Simulation summary

Calculations on indium bismuthide (InBi) (P$\bar{6}$m2) (under uniaxial strain of -2% in the [0001] direction) with r²SCAN+D3(BJ) yield a mean Fermi velocity ⟨v$_{F}$⟩ of 10.40 10⁵ m/s.